[DFT-r2SCAN] wurtzite ZnO with Na on 25% of the cation sites and In on 25% of the cation sites, stress-free, one quasi-random Zn24Na12In12O48 cell, single domain (remark: not checked against measurements): elastic constant C11 = 128 GPa, elastic constant C12 = 84 GPa, elastic constant C13 = 70 GPa, elastic constant C33 = 61 GPa, elastic constant C44 = 28 GPa
[r²SCAN with a full core hole] amorphous InGaZnO4 (cooled at 3 K/ps), O atom (neighbours Ga at 1.86 Å (which has 4 O), Ga at 1.89 Å (4 O), In at 2.17 Å (4 O); 2.4 Å from the defect) at an O vacancy (charge 0; the missing O was bonded to 2 In and 1 Ga; nearest metals In at 1.4 Å, In at 2.3 Å, Ga at 2.4 Å, In at 3.1 Å and Zn at 3.2 Å), 1 eV broadening, energy scale calibrated to ZnO's measured peak (remark: not checked against measurements; a learned potential made the glass): peak cross-section of the O K-edge absorption (1st of 3 peaks) = 1.03 Mb, peak cross-section of the O K-edge absorption (2nd of 3 peaks) = 0.94 Mb, peak cross-section of the O K-edge absorption (3rd of 3 peaks) = 0.41 Mb
[DFT-r2SCAN] amorphous In2O3, O atom (bonded to 3 In at 2.09 to 2.21 Å), defect-free, quenched sample 5 (remark: such values missed their lab check; a learned potential made the glass): quadrupole coupling C_Q of ¹⁷O = 3.51 MHz, field-gradient asymmetry η = 0.83
[DFT-r2SCAN] C on Si's site with added H near the interface of nitrided SiO2 on the polar faces of 4H-SiC, 0.7 Å from interface 1 into the 4H-SiC, Si-face (0001) 4H-SiC in contact with nitrided SiO2 (remark: one site in one model; not checked against measurements): binding energy (positive if bound) relative to interstitial H 4.9 Å into the 4H-SiC (Fermi level at the CBM of 4H-SiC) = 2.34 eV
[DFT-HSE06] HfZrO4 (P2_1), K dopant on a Zr site, ordered compound, μi set to the pure elements (remark: a hybrid suits this metal reservoir poorly; not checked against measurements): formation energy with Fermi level in mid gap = 8.48 eV, most stable charge with Fermi level in mid gap = -3 e, formation energy with Fermi level at valence band top (charge +3) = 10.22 eV, formation energy with Fermi level at valence band top (charge +1) = 11.69 eV, formation energy with Fermi level at valence band top (charge -1) = 14.11 eV, formation energy with Fermi level at valence band top (charge -2) = 15.57 eV
[DFT-PBEsol] α-cristobalite SiO2(101) slab bearing 4.9 single silanols (≡Si-OH) per square nanometer of surface, band of the rock of CH3 bonded to C (the highest in wavenumber of 5 such; 2 modes per cell) at the reacting site after the step O-SiMe3* + [AlMe2(OiPr)]2 → O-Al2Me3(OiPr)2* + SiMe4 (earlier: SiMe3(NMe2) binds at O-H and loses NMe2 as HNMe2), cell covering 1.6 square nanometres (remark: such values missed their lab check in r2SCAN+rVV10; the product may have lower forms): harmonic wavenumber (intensity-weighted mean) = 1150 cm-1
[r²SCAN+rVV10] Si(100)-(2×1), with one H on each dimer atom, band of the C-C stretch of CH3 bonded to C (mixed with the rock of CH3 bonded to C; skeletal bend at C bonded to three C and N; the highest in wavenumber of 3 such; 4 modes per cell) at the reacting site after the step Si-H* + Mo(NtBu)2(NMe2)2 → Si-Mo(NtBu)2(NMe2)* + HNMe2, 1.2 nm² cell (remark: not checked against measurements; the product may have lower forms): infrared intensity (per cell, field normal to the surface) = 10 km/mol
[RPBE] Al-terminated θ-CuAl2(001)/N-terminated TaN(0001) (WC type) coincidence interface with P on the Cu site, 1 solute per 1.08 nm², 3:15 surface unit cell match, twist angle 15°, TaN strain 0.1% and -3.7% (remark: the same calculation in r2SCAN missed its lab check; an idealized interface, with no sites tried inside the TaN; the conductor would break within itself first; the fracture surfaces are metastable): Rice-Wang change in the work of separation per solute atom (negative if embrittling) (solute on the CuAl2 fracture surface) = -0.96 eV